| crystal | space group | case | method | remark | result |
|---|---|---|---|---|---|
| MgCaSrAsSb(100) surface | Cmc2₁ | thickness t = 6.7 Å | r²SCAN | - | surface energy σ 0.9 J/m2 |
| SnPb₄STe₄(010) surface | Cm | thickness t = 4.6 Å | LDA | doubtful: it includes the strain energy of another functional's geometry | surface energy σ 0.3 J/m2 |
| In₂Ag₃Au₄ | C2/m | - | PBEsol | - | near-Fermi-level density of states (DOS, window half-width ≈ 0.4 eV) 0.298 states/eV per atom |
| CaCs₂H₄ | I4/mmm | neutral calcium interstitial, 35-atom supercell, elemental reference states | r²SCAN | - | E_f 2.7 eV |
| LaKS₂(112̄0) surface | R3̄m | thickness t = 8.5 Å | HSE12s | - | calculated smallest direct gap 3.442 eV |
| Ni₅Cr₃ | Cmmm | gold-on-nickel substitution (site 1 of 3), 1-in-20 replacement | r²SCAN | doubtful | near-Fermi-level density of states (DOS, window half-width ≈ 0.4 eV) 1.026 states/eV per atom; spin polarisation near the Fermi level 17.70 %; total spin moment per cell 18.06 Bohr magnetons; largest atomic spin magnetic moment 2.829 Bohr magnetons |
| CuSrO₆I | P312 | - | PBEsol | - | me* 2.01 m_0 |
| Co₂NbTe₃ | P2₁/m | - | HSE06 | - | magnetization M 0.5 μB per atom |
| NaHgPbSb | F-43m | - | r²SCAN+rVV10 | - | E_f -0.2 eV atom⁻¹ |
| ScSbSe₂Te | - | atomically thin sheet | PBEsol | doubtful | valence band maximum below the vacuum level 4.8 eV |
| ordered NbWS₃.₅Te₀.₅ | P3m1 | neutral antisite sulfur on the tungsten sublattice (site 2 of 2), 36-atom supercell, elemental reference states | r²SCAN+D3(BJ)-ATM | doubtful: it includes the strain energy of another functional's geometry | E_f 5.0 eV |
| WMo4Si3 | I4/mcm | (101) surface, 6.6 Å film | PBEsol | - | near-Fermi-level density of states (DOS, window half-width ≈ 0.2 eV) 0.840 states/eV per atom |
| PtS | P4₂/m | rhenium-on-platinum substitution (site 2 of 3), 1-in-16 replacement | r²SCAN+rVV10 | - | total spin moment per cell 1 Bohr magnetons; largest atomic spin magnetic moment 0.642 Bohr magnetons |
| Nb₅Si₄ | P6₃/mcm | lead-on-silicon substitution (8-fold site), 1-in-16 replacement | PET-OMat-S (machine-learned potential) | - | ΔE_sub 4.0 eV |
| La₂AsTe | P4/mmm | neutral antisite tellurium on the arsenic sublattice, supercell of 32 atoms | r²SCAN+SOC | doubtful | near-Fermi-level density of states (DOS, window half-width ≈ 0.4 eV) 0.497 states/eV per atom |
| Cd₃BeMg₂Te₆ | P3m1 | - | BEEF-vdW | - | E_f -0.5 eV atom⁻¹ |
| PtSrRa₂O₆(110) surface | Fm3̄m | thickness t = 12.1 Å | r²SCAN | - | surface energy σ 1.0 J/m2 |
| MnSc₂Mg | P4/mmm | - | LDA | - | magnetization M 0.2 μB per atom |
| Ga₃Ca₅ | Fmmm | barium-on-calcium substitution (4-fold site), 1-in-20 replacement | PBEsol | - | ΔE_sub 0.3 eV |
| Sn₂V(100) surface | I4/mcm | thickness t = 10.0 Å | PBEsol | - | surface energy σ 1.7 J/m2 |
| Pt₂Mg | I4₁/amd | - | PBEsol | - | near-Fermi-level density of states (DOS, window half-width ≈ 0.4 eV) 0.479 states/eV per atom |
| LuFe4Ge2 | P42/mnm | (100) surface, 3.5 Å film | HSE12 | - | magnetization M 1.6 μB per atom |
| PdRhHf₄(010) surface | Cmmm | thickness t = 10.5 Å | PBEsol | - | surface energy σ 2.6 J/m2 |
| AlCrTiC | P6̄m2 | neutral antisite aluminum on the chromium sublattice, 32-atom supercell, elemental reference states | PBEsol | doubtful: the cells may be in different spin or electronic states, so their differences needn't come from the stated change | E_f 0.9 eV |